Relaxed structures from a DFT study of a Si dangling bond (backed by three Si) near the interface of HfO2 on Si(001)

They can include metastable forms and reference structures, such as a clean host or a free molecule. Learned potentials proposed many of the starting structures, and made any amorphous part.

A reaction's end (H6Hf39O91Si104), relaxed in r2SCAN:
240
Lattice="10.8885 0 0 0 10.8885 0 -0.3885 -0.5417 31.6355" pbc="T T T"
O 1.334 9.343 0.178
O 1.178 4.161 0.273
Si 7.618 8.387 0.389
Si 0.154 10.461 0.4
Si 5.335 10.707 0.424
Si 2.394 3.086 0.538
Si 7.376 3.232 0.721
Si 10.856 5.202 0.659
Si 2.393 8.212 0.704
Si 5.774 5.023 0.755
Si 1.216 1.319 1.664
Si 9.308 9.482 1.694
Si 6.519 1.355 1.819
Si 9.265 4.032 1.903
Si 3.938 4.125 1.943
Si 6.666 6.825 1.913
Si 3.913 9.511 1.893
Si 1.122 6.754 1.981
Si 7.993 -0.005 3.1
Si 10.7 2.613 3.128
Si 2.527 0.028 3.174
Si 5.263 8.146 3.249
Si 10.606 8.159 3.207
Si 5.2 2.67 3.274
Si 2.554 5.449 3.292
Si 8.025 5.478 3.287
Si 9.336 1.313 4.534
Si 1.161 4.015 4.535
Si 1.138 9.53 4.522
Si 6.652 9.534 4.535
Si 3.859 1.323 4.623
Si 6.608 4.07 4.572
Si 3.891 6.813 4.631
Si 9.36 6.806 4.654
Si 5.272 -0.031 5.924
Si 10.678 -0.03 5.923
Si 7.985 2.693 5.905
Si 10.733 5.401 5.933
Si 2.497 8.176 5.926
Si 7.97 8.175 5.947
Si 2.506 2.698 5.952
Si 5.25 5.42 5.956
Si 1.145 1.333 7.29
Si 6.623 1.337 7.293
Si 3.881 4.057 7.315
Si 9.346 4.053 7.272
Si 1.182 6.776 7.309
Si 6.615 6.8 7.292
Si 3.892 9.506 7.278
Si 9.335 9.508 7.318
Si 2.531 -0.021 8.624
Si 10.693 2.702 8.65
Si 7.993 5.43 8.618
Si 5.235 8.137 8.647
Si 7.971 -0.024 8.678
Si 5.256 2.69 8.663
Si 2.537 5.421 8.69
Si 10.692 8.131 8.666
Si 3.868 1.323 10.013
Si 9.345 1.351 10.018
Si 1.161 4.044 10.039
Si 6.64 4.084 9.982
Si 3.917 6.777 10.043
Si 9.335 6.756 10.027
Si 1.196 9.501 9.993
Si 6.583 9.491 10.024
Si 10.74 -0.01 11.344
Si 5.208 -0.038 11.385
Si 2.524 2.676 11.4
Si 7.999 2.749 11.35
Si 5.287 5.396 11.385
Si 10.702 5.408 11.41
Si 2.544 8.149 11.372
Si 7.926 8.087 11.366
Si 6.565 1.424 12.632
Si 9.337 9.491 12.593
Si 3.92 4.029 12.733
Si 1.225 6.765 12.732
Si 1.176 1.32 12.801
Si 9.348 4.055 12.8
Si 6.606 6.725 12.815
Si 3.865 9.481 12.795
Si 7.971 0.041 13.816
Si 10.671 8.141 13.965
Si 5.254 2.689 14.14
Si 2.63 5.409 14.105
Si 2.526 -0.036 14.199
Si -0.144 2.722 14.177
Si 7.98 5.364 14.213
Si 5.201 8.079 14.15
Si 6.668 9.586 15.158
Si 9.224 1.313 15.312
Si 9.456 6.756 15.421
Si 1.105 9.41 15.436
Si 1.298 4.083 15.527
Si 3.949 1.293 15.573
Si 6.581 4.013 15.615
Si 3.908 6.717 15.651
Si 8.097 8.331 16.439
Si 10.312 10.591 16.563
Si 0.325 5.855 16.731
Si 1.968 7.612 16.671
Si 5.539 -0.028 16.759
Si 7.666 2.282 16.8
Si 2.899 2.95 16.902
Si 5.131 5.192 17.114
O 9.163 9.475 17.204
O 6.62 1.096 17.339
O 6.961 7.636 17.33
O 4.017 4.007 17.578
O 10.577 0.41 18.028
H 8.364 2.828 17.99
O 4.99 9.874 17.968
H 2.148 8.047 18.074
O -0.026 5.4 18.241
O 2.343 2.305 18.298
O 5.724 5.739 18.543
Hf 5.964 7.976 19.044
Hf 9.218 10.208 19.313
O 7.709 8.955 19.41
Hf 0.986 1.375 19.469
O 1.663 10.272 19.543
O 3.897 7.864 19.584
Hf 3.666 9.975 19.708
O 10.564 2.816 19.792
O 8.073 0.874 19.888
O 4.32 1.037 19.94
O 8.566 6.124 19.852
O 5.964 2.99 20.035
Hf 10.104 4.834 19.982
Hf 3.932 3.143 20.215
O 10.106 8.719 20.305
O 2.473 4.534 20.493
Hf 6.819 4.929 20.453
O 5.479 9.699 20.625
O 8.494 3.752 20.668
O 10.477 0.353 20.785
Hf 6.236 0.867 20.781
O 6.508 7.102 20.754
O 2.077 1.945 21.079
O 4.806 5.036 21.064
Hf 3.329 6.594 21.144
Hf 8.375 7.824 21.174
Hf 9.2 1.982 21.389
Hf 0.85 9.557 21.48
O 0.342 5.255 21.554
O 1.514 7.622 21.582
O 2.941 10.046 21.639
O 7.616 9.874 21.886
O 7.296 1.917 22.192
O 4.041 2.854 22.25
Hf 1.656 3.786 22.294
O 4.412 7.648 22.338
O 9.135 6.325 22.421
O 6.894 4.911 22.504
O -0.232 2.807 22.565
O 5.234 0.437 22.652
Hf 3.188 0.84 22.756
Hf 5.693 9.09 22.764
O 3.027 5.414 22.943
O 10.184 8.712 22.853
Hf 0.159 6.744 23.006
Hf 5.007 4.508 23.233
O 7.415 7.941 23.247
O 1.071 -0.263 23.264
O 9.232 0.739 23.373
O 2.031 2.238 23.694
Hf 8.619 9.737 23.712
Hf 7.835 5.986 24.02
Hf 0.198 1.459 24.093
Hf 6.774 1.468 24.102
O 0.86 5.018 24.075
O 1.636 7.71 24.348
O 5.967 3.227 24.43
O 6.692 10.337 24.44
O 3.296 -0.277 24.504
O 5.729 5.977 24.514
O 9.937 6.634 24.848
O 4.974 8.576 24.766
Hf 2.61 5.971 24.962
O 3.668 4.232 25.103
O 8.546 4.403 25.229
Hf 1.654 9.555 25.271
O 5.13 1.301 25.584
O 0.228 2.84 25.551
O 8.039 1.52 25.726
O 8.88 9.59 25.703
O 0.718 0.378 25.8
Hf 10.513 4.786 25.78
O 7.655 7.027 25.84
Hf 4.766 10.254 25.926
Hf 5.681 7.235 26.1
Hf 4.416 2.973 26.4
O 3.667 6.816 26.492
O 1.402 5.663 26.567
Hf 9.41 7.745 26.578
O 0.351 8.678 26.741
O 3.037 9.457 26.795
Hf 7.811 3.247 26.853
O 5.973 4.184 26.904
O 6.238 9.169 27.054
Hf 8.014 -0.178 27.293
O 2.52 2.67 27.312
Hf 0.488 1.805 27.359
O 9.773 3.381 27.393
O 9.868 5.964 27.539
O 4.493 0.289 27.945
O 9.812 0.486 27.872
O 7.042 1.631 27.918
Hf 2.359 6.688 28.125
O 6.152 6.699 28.12
O 8.899 8.881 28.212
O 1.433 0.208 28.554
O 4.715 2.933 28.727
O 3.693 5.285 28.672
Hf -0.062 9.697 28.682
Hf 3.137 9.941 28.826
O 7.771 4.14 28.879
Hf 5.818 4.872 28.895
Hf 10.181 4.619 29.045
O 1.639 8.454 29.017
O 0.584 2.968 29.077
Hf 2.555 3.595 29.13
O 6.945 -0.471 29.192
O 1.236 5.367 29.198
O 4.361 8.396 29.213
Hf 6.35 8.46 29.178
Hf 5.689 1.159 29.309
H 7.467 3.039 30.054
O 7.471 7.351 30.503
O 10.203 10.184 30.511
O 4.401 -0.064 30.631
H 9.585 1.547 30.607
O 2.786 2.441 30.75
O 7.02 2.351 30.669
O 5.327 4.869 30.816
O 9.771 5.128 30.913
H 9.726 2.147 31.023
H 2.661 6.986 31.19
O 6.064 9.017 31.581

A reaction's end (H6Hf39O91Si104), relaxed in r2SCAN:
240
Lattice="10.8885 0 0 0 10.8885 0 -0.3885 -0.5417 31.6355" pbc="T T T"
O 1.293 9.368 0.129
O 1.148 4.165 0.237
Si 7.629 8.405 0.402
Si 0.155 10.53 0.388
Si 5.355 10.731 0.44
Si 2.387 3.123 0.538
Si 10.865 5.256 0.63
Si 5.782 5.02 0.729
Si 2.361 8.248 0.68
Si 7.359 3.21 0.775
Si 1.225 1.354 1.678
Si 9.317 9.519 1.685
Si 6.493 1.357 1.879
Si 9.274 4.069 1.869
Si 3.936 4.153 1.942
Si 6.666 6.829 1.903
Si 3.899 9.531 1.87
Si 1.128 6.78 1.985
Si 7.997 0.009 3.116
Si 10.694 2.649 3.119
Si 2.531 0.048 3.175
Si 5.253 8.16 3.229
Si 10.608 8.189 3.2
Si 5.175 2.693 3.297
Si 2.562 5.481 3.295
Si 8.028 5.491 3.28
Si 9.339 1.342 4.533
Si 1.159 4.045 4.529
Si 6.645 9.544 4.528
Si 1.139 9.554 4.521
Si 3.844 1.344 4.639
Si 6.607 4.091 4.572
Si 3.896 6.84 4.635
Si 9.357 6.831 4.643
Si 5.272 -0.012 5.921
Si 10.681 -0.002 5.92
Si 7.985 2.717 5.904
Si 10.733 5.43 5.926
Si 2.499 8.202 5.926
Si 7.965 8.192 5.942
Si 2.493 2.724 5.957
Si 5.254 5.445 5.956
Si 1.141 1.357 7.296
Si 6.624 1.357 7.289
Si 3.881 4.081 7.311
Si 9.348 4.079 7.267
Si 1.183 6.8 7.306
Si 6.617 6.821 7.295
Si 3.894 9.53 7.278
Si 9.334 9.531 7.309
Si 2.534 0.004 8.623
Si 10.691 2.728 8.65
Si 7.997 5.453 8.617
Si 5.238 8.161 8.646
Si 7.973 -0.002 8.674
Si 5.258 2.712 8.657
Si 2.539 5.446 8.686
Si 10.693 8.156 8.66
Si 3.872 1.346 10.011
Si 9.346 1.373 10.016
Si 1.164 4.068 10.035
Si 6.643 4.105 9.977
Si 3.92 6.8 10.04
Si 9.34 6.78 10.024
Si 1.198 9.524 9.988
Si 6.587 9.514 10.021
Si 10.745 0.015 11.338
Si 8.002 2.772 11.347
Si 5.213 -0.014 11.381
Si 2.529 2.7 11.397
Si 5.292 5.419 11.379
Si 10.708 5.433 11.406
Si 7.931 8.111 11.362
Si 2.548 8.173 11.367
Si 6.57 1.447 12.629
Si 9.344 9.514 12.587
Si 3.927 4.053 12.728
Si 1.232 6.789 12.728
Si 1.183 1.343 12.795
Si 9.354 4.078 12.795
Si 6.612 6.748 12.809
Si 3.871 9.504 12.791
Si 7.979 0.065 13.81
Si 10.679 8.165 13.959
Si 5.261 2.713 14.136
Si 2.64 5.433 14.1
Si 5.208 8.102 14.145
Si 2.533 -0.012 14.194
Si -0.136 2.745 14.172
Si 7.987 5.387 14.207
Si 6.678 9.608 15.15
Si 9.234 1.336 15.307
Si 9.464 6.778 15.414
Si 1.113 9.433 15.43
Si 1.309 4.106 15.52
Si 3.958 1.316 15.567
Si 6.59 4.036 15.609
Si 3.918 6.739 15.648
Si 8.107 8.353 16.431
Si 10.32 -0.277 16.557
Si 0.336 5.879 16.72
Si 1.978 7.635 16.665
Si 5.551 -0.005 16.75
Si 7.676 2.306 16.794
Si 2.911 2.974 16.895
Si 5.144 5.215 17.111
O 9.172 9.496 17.197
O 6.629 1.121 17.333
O 6.97 7.658 17.322
O 4.031 4.028 17.58
O 10.588 0.427 18.023
H 8.373 2.852 17.985
O 5.005 9.895 17.958
H 2.154 8.069 18.069
O -0.011 5.422 18.23
O 2.355 2.329 18.292
O 5.743 5.76 18.538
Hf 5.987 7.998 19.042
Hf 9.233 10.222 19.31
O 7.734 8.965 19.404
Hf 0.999 1.39 19.46
O 1.679 10.288 19.532
O 3.918 7.886 19.571
Hf 3.684 9.992 19.695
O 10.575 2.83 19.777
O 8.582 6.14 19.845
O 8.083 0.888 19.88
O 4.327 1.058 19.925
O 5.978 3.006 20.023
Hf 10.12 4.85 19.967
Hf 3.939 3.166 20.186
O 10.13 8.732 20.296
Hf 6.839 4.954 20.442
O 2.485 4.554 20.476
O 8.508 3.765 20.649
O 5.507 9.728 20.609
O 10.489 0.369 20.785
Hf 6.243 0.91 20.763
O 6.53 7.129 20.76
O 4.824 5.055 21.042
O 2.09 1.963 21.062
Hf 3.343 6.611 21.127
Hf 8.404 7.844 21.181
Hf 9.212 2.003 21.373
O 0.354 5.262 21.542
Hf 0.868 9.563 21.468
O 1.528 7.63 21.57
O 2.962 10.056 21.624
O 7.663 9.858 21.885
O 7.319 1.935 22.181
O 4.055 2.874 22.221
Hf 1.676 3.8 22.282
O 4.428 7.663 22.321
O 9.152 6.332 22.419
O 6.914 4.923 22.492
O 5.263 0.46 22.637
O -0.215 2.808 22.551
Hf 3.216 0.852 22.734
Hf 5.727 9.093 22.736
O 10.199 8.718 22.848
O 3.045 5.436 22.915
Hf 0.173 6.747 23.002
O 1.088 -0.26 23.246
Hf 5.023 4.522 23.204
O 7.437 7.942 23.264
O 9.21 0.763 23.436
O 2.059 2.242 23.671
Hf 8.641 9.728 23.74
Hf 7.858 5.986 24.023
Hf 0.225 1.46 24.069
Hf 6.814 1.465 24.096
O 0.883 5.028 24.057
O 1.652 7.722 24.332
O 5.961 3.213 24.396
O 6.697 10.335 24.413
O 3.325 -0.269 24.484
O 5.756 5.971 24.51
O 4.998 8.567 24.742
Hf 2.636 5.992 24.937
O 9.959 6.634 24.853
O 3.681 4.243 25.042
O 8.573 4.383 25.207
Hf 1.688 9.556 25.261
O 0.289 2.842 25.519
O 5.172 1.298 25.591
O 8.879 9.576 25.729
O 0.745 0.37 25.77
O 7.967 1.481 25.819
Hf 10.543 4.778 25.786
O 7.681 7.004 25.86
Hf 4.82 10.245 25.885
Hf 5.701 7.235 26.094
Hf 4.434 2.992 26.328
O 1.439 5.641 26.535
O 3.681 6.823 26.479
Hf 9.441 7.714 26.609
O 0.377 8.683 26.738
O 3.089 9.467 26.777
Hf 7.842 3.285 26.862
O 5.972 4.163 26.889
O 6.261 9.171 27.045
Hf 8.062 -0.16 27.335
Hf 0.558 1.802 27.317
O 2.598 2.649 27.28
O 9.823 3.336 27.352
O 9.926 5.928 27.537
O 4.56 0.286 27.935
O 9.882 0.473 27.863
Hf 2.345 6.626 28.116
O 6.136 6.72 28.11
O 7.25 1.72 28.159
O 8.953 8.876 28.243
O 1.488 0.189 28.533
O 3.729 5.269 28.63
O 7.843 4.353 28.716
Hf -0.019 9.694 28.697
O 4.782 2.921 28.772
Hf 3.168 9.907 28.789
Hf 5.88 4.877 28.88
O 0.681 2.915 29.027
O 1.68 8.436 28.999
Hf 2.61 3.578 29.118
Hf 10.131 4.513 29.09
O 6.973 -0.473 29.188
O 1.265 5.299 29.178
Hf 6.382 8.456 29.178
Hf 5.671 1.144 29.29
O 4.411 8.429 29.277
H 8.535 2.263 29.588
H 9.933 1.848 30.11
O 9.296 2.578 30.109
O 7.476 7.361 30.518
O 10.244 10.359 30.505
O 4.453 -0.013 30.648
O 2.809 2.462 30.771
O 5.35 4.876 30.796
H 6.974 2.291 30.92
O 9.852 5.298 30.902
H 2.63 7.015 31.172
O 6.093 9.05 31.61

A reaction's end (H6Hf39O91Si104), relaxed in r2SCAN:
240
Lattice="10.8885 0 0 0 10.8885 0 -0.3885 -0.5417 31.6355" pbc="T T T"
O 1.337 9.369 0.173
O 1.159 4.162 0.268
Si 7.629 8.369 0.357
Si 0.158 10.492 0.396
Si 5.32 10.661 0.409
Si 2.365 3.088 0.533
Si 7.496 3.213 0.709
Si 5.847 4.995 0.749
Si 10.855 5.218 0.655
Si 2.393 8.232 0.692
Si 1.225 1.323 1.681
Si 9.316 9.478 1.668
Si 6.553 1.338 1.773
Si 9.314 4.039 1.935
Si 3.965 4.117 1.905
Si 6.696 6.817 1.903
Si 3.919 9.498 1.907
Si 1.14 6.76 1.967
Si 8.005 -0.016 3.082
Si 2.543 0.028 3.18
Si 10.732 2.615 3.152
Si 5.225 2.655 3.234
Si 5.285 8.132 3.242
Si 10.619 8.161 3.19
Si 2.583 5.445 3.264
Si 8.046 5.478 3.294
Si 9.347 1.305 4.525
Si 1.196 4.021 4.534
Si 1.148 9.528 4.515
Si 6.671 9.528 4.526
Si 3.889 1.326 4.61
Si 6.62 4.059 4.555
Si 3.91 6.803 4.621
Si 9.383 6.81 4.65
Si 5.293 -0.034 5.914
Si 10.692 -0.031 5.917
Si 2.538 2.7 5.946
Si 7.999 2.69 5.894
Si 5.268 5.412 5.945
Si 10.758 5.405 5.926
Si 2.515 8.172 5.913
Si 7.99 8.175 5.941
Si 1.166 1.335 7.277
Si 6.641 1.335 7.286
Si 3.904 4.057 7.314
Si 9.365 4.053 7.258
Si 1.203 6.778 7.305
Si 6.633 6.796 7.28
Si 3.909 9.505 7.265
Si 9.352 9.508 7.315
Si 2.549 -0.02 8.613
Si 10.712 2.704 8.638
Si 8.013 5.43 8.607
Si 5.254 8.137 8.635
Si 7.989 -0.022 8.673
Si 5.278 2.69 8.659
Si 2.557 5.423 8.684
Si 10.711 8.133 8.661
Si 3.885 1.323 10.005
Si 9.365 1.355 10.01
Si 1.178 4.047 10.03
Si 6.66 4.086 9.975
Si 3.936 6.78 10.036
Si 9.353 6.757 10.019
Si 1.214 9.505 9.986
Si 6.599 9.492 10.016
Si -0.13 -0.005 11.336
Si 8.019 2.752 11.344
Si 5.225 -0.035 11.377
Si 2.541 2.678 11.392
Si 5.306 5.4 11.377
Si 10.72 5.411 11.403
Si 7.943 8.09 11.357
Si 2.563 8.154 11.365
Si 6.582 1.428 12.623
Si 9.354 9.495 12.584
Si 3.936 4.034 12.725
Si 1.241 6.771 12.724
Si 1.194 1.325 12.794
Si 9.365 4.061 12.794
Si 6.624 6.73 12.807
Si 3.882 9.486 12.79
Si 7.987 0.046 13.808
Si 10.688 8.148 13.958
Si 5.271 2.695 14.133
Si 2.646 5.415 14.096
Si 5.219 8.085 14.143
Si 2.542 -0.03 14.194
Si -0.126 2.727 14.171
Si 7.997 5.371 14.207
Si 6.684 9.593 15.153
Si 9.24 1.319 15.304
Si 9.471 6.765 15.414
Si 1.119 9.418 15.431
Si 1.312 4.092 15.519
Si 3.964 1.302 15.566
Si 6.596 4.022 15.608
Si 3.923 6.724 15.642
Si 8.113 8.34 16.435
Si 10.326 10.599 16.56
Si 0.339 5.865 16.724
Si 1.984 7.619 16.664
Si 5.554 -0.018 16.752
Si 7.683 2.291 16.791
Si 2.913 2.96 16.893
Si 5.144 5.202 17.108
O 9.178 9.483 17.2
O 6.637 1.105 17.331
O 6.976 7.645 17.326
O 4.031 4.016 17.57
O 10.588 0.424 18.023
H 8.382 2.837 17.981
O 5.005 9.887 17.963
H 2.166 8.054 18.067
O -0.015 5.414 18.235
O 2.351 2.319 18.288
O 5.733 5.753 18.536
Hf 5.974 7.993 19.035
Hf 9.227 10.227 19.31
O 7.717 8.975 19.403
Hf 0.995 1.396 19.464
O 1.674 10.292 19.54
O 3.91 7.885 19.58
Hf 3.679 9.997 19.706
O 10.573 2.836 19.783
O 8.577 6.143 19.848
O 8.082 0.896 19.884
O 4.332 1.059 19.93
O 5.975 3.011 20.033
Hf 10.116 4.855 19.978
Hf 3.942 3.165 20.211
O 10.114 8.741 20.307
O 2.485 4.557 20.486
Hf 6.83 4.948 20.451
O 5.491 9.723 20.623
O 8.506 3.772 20.665
O 6.517 7.119 20.746
O 10.487 0.375 20.78
Hf 6.245 0.891 20.777
O 2.087 1.969 21.072
O 4.817 5.057 21.061
Hf 3.343 6.618 21.143
Hf 8.381 7.845 21.17
Hf 9.209 2.003 21.385
O 0.354 5.281 21.549
Hf 0.862 9.581 21.477
O 1.528 7.647 21.577
O 2.955 10.068 21.635
O 7.631 9.896 21.88
O 7.306 1.937 22.191
O 4.049 2.878 22.244
Hf 1.668 3.812 22.288
O 4.426 7.67 22.337
O 9.149 6.352 22.417
O 6.905 4.929 22.503
O 5.241 0.463 22.648
O -0.221 2.833 22.554
Hf 3.193 0.863 22.754
Hf 5.704 9.117 22.763
O 3.038 5.438 22.94
O 10.204 8.741 22.859
Hf 0.173 6.771 23.003
Hf 5.014 4.532 23.229
O 7.425 7.963 23.238
O 1.088 -0.227 23.252
O 9.243 0.763 23.371
O 2.042 2.268 23.689
Hf 8.63 9.761 23.71
Hf 7.85 6.009 24.015
Hf 0.208 1.49 24.084
Hf 6.777 1.483 24.1
O 0.872 5.047 24.072
O 1.65 7.738 24.345
O 5.956 3.238 24.429
O 6.7 10.355 24.427
O 3.305 -0.248 24.504
O 5.746 5.996 24.51
O 9.951 6.664 24.845
O 4.984 8.6 24.765
Hf 2.62 6 24.966
O 3.678 4.261 25.103
O 8.558 4.429 25.225
Hf 1.656 9.584 25.267
O 0.233 2.872 25.539
O 5.143 1.312 25.603
O 8.036 1.537 25.729
O 8.871 9.62 25.704
O 0.721 0.412 25.79
Hf 10.532 4.824 25.78
O 7.671 7.057 25.831
Hf 4.76 10.269 25.936
Hf 5.698 7.255 26.09
Hf 4.428 2.995 26.392
O 3.689 6.839 26.49
O 1.423 5.702 26.575
Hf 9.424 7.78 26.575
O 0.352 8.725 26.727
Hf 7.83 3.264 26.842
O 3.031 9.487 26.791
O 5.991 4.192 26.897
O 6.235 9.179 27.062
Hf 8.015 -0.165 27.306
Hf 0.483 1.833 27.347
O 2.513 2.708 27.299
O 9.789 3.42 27.379
O 9.878 6.002 27.532
O 9.812 0.52 27.86
O 7.056 1.649 27.939
O 4.511 0.293 27.973
Hf 2.419 6.742 28.146
O 6.169 6.704 28.108
O 8.918 8.917 28.212
O 1.442 0.24 28.535
O 4.718 2.943 28.711
O 3.716 5.301 28.686
Hf -0.063 9.738 28.688
Hf 3.126 9.964 28.842
O 7.806 4.176 28.858
Hf 5.844 4.875 28.883
Hf 10.182 4.66 29.035
O 1.615 8.489 29.023
O 0.562 2.999 29.077
Hf 2.534 3.632 29.1
O 4.287 8.318 29.12
O 6.928 -0.478 29.208
O 1.253 5.401 29.187
Hf 6.291 8.459 29.171
Hf 5.715 1.177 29.329
H 7.619 3.042 30.055
O 7.464 7.347 30.464
O 10.222 10.265 30.516
O 4.34 -0.193 30.601
O 7.254 2.321 30.669
O 2.698 2.423 30.708
O 5.385 4.832 30.81
O 9.765 5.145 30.914
H 4.395 2.164 30.994
H 2.665 7.019 31.173
H 5.103 2.095 31.277
O 6.034 8.962 31.557

A reaction's end (H6Hf39O91Si104), relaxed in r2SCAN:
240
Lattice="10.8885 0 0 0 10.8885 0 -0.3885 -0.5417 31.6355" pbc="T T T"
H 7.854 5.547 0.001
O 1.289 9.333 0.168
O 1.188 4.12 0.269
Si 7.585 8.405 0.382
Si 0.138 10.485 0.395
Si 5.301 10.709 0.421
Si 2.413 3.06 0.53
Si 7.368 3.226 0.721
Si 5.709 5 0.741
Si 0.019 5.197 0.66
Si 2.368 8.222 0.699
Si 1.215 1.317 1.671
Si 9.29 9.491 1.679
Si 6.503 1.349 1.809
Si 9.272 4.037 1.875
Si 6.621 6.823 1.884
Si 3.886 9.516 1.893
Si 3.916 4.107 1.966
Si 1.133 6.754 1.997
Si 7.979 -0.005 3.094
Si 10.695 2.623 3.12
Si 2.514 0.029 3.184
Si 5.244 8.147 3.241
Si 10.592 8.162 3.193
Si 5.196 2.662 3.278
Si 2.552 5.448 3.31
Si 8.01 5.483 3.252
Si 9.328 1.318 4.523
Si 1.15 4.016 4.539
Si 1.123 9.528 4.519
Si 6.639 9.534 4.527
Si 3.852 1.322 4.628
Si 6.609 4.074 4.559
Si 3.888 6.817 4.639
Si 9.342 6.806 4.634
Si 5.266 -0.032 5.923
Si 10.669 -0.024 5.916
Si 7.982 2.699 5.897
Si 10.719 5.408 5.924
Si 2.487 8.178 5.926
Si 7.962 8.177 5.936
Si 2.502 2.702 5.953
Si 5.253 5.422 5.951
Si 1.14 1.335 7.286
Si 6.619 1.342 7.286
Si 3.881 4.062 7.31
Si 9.341 4.058 7.268
Si 1.172 6.779 7.304
Si 6.614 6.803 7.289
Si 3.886 9.508 7.276
Si 9.328 9.511 7.309
Si 2.529 -0.015 8.621
Si 10.691 2.708 8.644
Si 7.992 5.436 8.615
Si 5.234 8.141 8.642
Si 7.968 -0.018 8.671
Si 5.256 2.696 8.658
Si 2.534 5.427 8.682
Si 10.687 8.139 8.661
Si 3.868 1.329 10.008
Si 9.345 1.357 10.012
Si 1.161 4.05 10.033
Si 6.639 4.09 9.977
Si 3.915 6.782 10.037
Si 9.335 6.763 10.024
Si 1.194 9.507 9.989
Si 6.582 9.497 10.018
Si 10.742 -0.001 11.338
Si 8.002 2.757 11.345
Si 5.21 -0.029 11.379
Si 2.526 2.684 11.395
Si 5.288 5.405 11.379
Si 10.706 5.417 11.404
Si 7.927 8.096 11.361
Si 2.546 8.158 11.367
Si 6.568 1.432 12.626
Si 9.34 9.499 12.588
Si 3.923 4.038 12.728
Si 1.228 6.774 12.727
Si 1.18 1.329 12.795
Si 9.352 4.064 12.795
Si 6.609 6.734 12.809
Si 3.869 9.49 12.79
Si 7.977 0.052 13.811
Si 10.677 8.152 13.96
Si 5.261 2.7 14.134
Si 2.636 5.42 14.1
Si 5.207 8.09 14.146
Si 2.531 -0.025 14.194
Si -0.137 2.732 14.172
Si 7.986 5.376 14.207
Si 6.676 9.597 15.153
Si 9.232 1.324 15.306
Si 9.462 6.767 15.416
Si 1.112 9.42 15.431
Si 1.306 4.094 15.521
Si 3.957 1.305 15.567
Si 6.588 4.026 15.609
Si 3.915 6.728 15.647
Si 8.107 8.345 16.434
Si 10.321 10.603 16.559
Si 0.333 5.867 16.725
Si 1.976 7.623 16.667
Si 5.55 -0.013 16.752
Si 7.676 2.296 16.794
Si 2.911 2.964 16.894
Si 5.142 5.206 17.11
O 9.173 9.489 17.2
O 6.63 1.111 17.333
O 6.971 7.65 17.325
O 4.03 4.019 17.574
O 10.589 0.424 18.023
H 8.374 2.843 17.984
O 5.003 9.89 17.963
H 2.156 8.056 18.07
O -0.015 5.413 18.235
O 2.355 2.319 18.29
O 5.736 5.753 18.538
Hf 5.981 7.993 19.041
Hf 9.231 10.225 19.311
O 7.727 8.969 19.404
Hf 1.001 1.392 19.463
O 1.681 10.291 19.538
O 3.916 7.886 19.577
Hf 3.686 9.997 19.705
O 10.579 2.833 19.785
O 8.583 6.139 19.847
O 8.088 0.893 19.889
O 4.337 1.059 19.934
O 5.983 3.008 20.035
Hf 10.122 4.85 19.979
Hf 3.949 3.165 20.204
O 10.124 8.738 20.302
O 2.495 4.557 20.482
Hf 6.84 4.947 20.452
O 5.501 9.723 20.619
O 8.513 3.768 20.667
O 10.495 0.371 20.782
Hf 6.251 0.895 20.781
O 6.527 7.119 20.752
O 2.093 1.968 21.07
O 4.828 5.057 21.059
Hf 3.349 6.616 21.136
Hf 8.395 7.84 21.171
Hf 9.219 1.999 21.389
O 0.366 5.274 21.547
Hf 0.87 9.578 21.475
O 1.535 7.643 21.569
O 2.96 10.066 21.634
O 7.644 9.884 21.879
O 7.317 1.936 22.199
O 4.055 2.88 22.239
Hf 1.681 3.807 22.286
O 4.433 7.669 22.333
O 9.16 6.341 22.415
O 6.918 4.92 22.505
O 5.252 0.457 22.647
O -0.21 2.83 22.558
Hf 3.208 0.861 22.75
O 10.211 8.732 22.849
Hf 5.719 9.109 22.758
O 3.046 5.44 22.931
Hf 0.184 6.766 22.996
Hf 5.022 4.534 23.223
O 7.441 7.955 23.245
O 1.094 -0.236 23.258
O 9.257 0.759 23.372
O 2.055 2.263 23.688
Hf 8.644 9.756 23.707
Hf 7.867 5.999 24.02
Hf 0.221 1.488 24.089
Hf 6.802 1.488 24.114
O 0.887 5.043 24.07
O 1.659 7.74 24.331
O 5.943 3.232 24.431
O 6.721 10.36 24.426
O 3.325 -0.251 24.5
O 5.77 5.991 24.509
O 9.968 6.657 24.842
O 5.013 8.595 24.758
Hf 2.634 6.009 24.953
O 3.691 4.274 25.091
O 8.578 4.422 25.245
Hf 1.671 9.583 25.259
O 0.255 2.871 25.545
O 5.176 1.305 25.612
O 8.069 1.55 25.731
O 8.892 9.611 25.7
O 0.752 0.415 25.793
Hf 10.552 4.819 25.778
O 7.696 7.044 25.84
Hf 4.782 10.263 25.926
Hf 5.725 7.249 26.091
Hf 4.467 3.011 26.368
O 3.708 6.861 26.464
O 1.444 5.711 26.569
Hf 9.453 7.773 26.574
O 0.372 8.728 26.717
O 3.046 9.481 26.786
Hf 7.869 3.261 26.886
O 6.029 4.192 26.907
O 6.252 9.165 27.057
Hf 8.05 -0.17 27.301
O 2.569 2.682 27.298
Hf 0.532 1.832 27.351
O 9.836 3.423 27.409
O 9.925 6.001 27.543
O 9.845 0.517 27.854
O 7.089 1.631 27.936
O 4.533 0.267 27.954
Hf 2.462 6.737 28.122
O 6.183 6.697 28.12
O 8.947 8.911 28.208
O 1.464 0.236 28.547
O 3.765 5.266 28.572
O 4.762 2.919 28.716
Hf -0.045 9.732 28.694
Hf 3.138 9.963 28.824
O 7.79 4.13 28.898
Hf 5.851 4.867 28.902
Hf 10.324 4.667 29.034
O 1.634 8.481 29.009
O 0.655 2.984 29.084
Hf 2.64 3.594 29.121
O 4.298 8.324 29.146
O 6.96 -0.488 29.194
O 1.354 5.385 29.195
Hf 6.301 8.463 29.164
Hf 5.728 1.152 29.307
H 7.505 3.039 30.055
O 7.457 7.397 30.486
O 10.22 10.27 30.511
O 4.384 -0.095 30.605
O 7.072 2.339 30.674
O 2.827 2.43 30.754
O 5.186 4.818 30.796
O 9.937 5.208 30.889
H 8.008 5.22 31.171
H 2.641 7.002 31.185
O 6.014 9.011 31.569
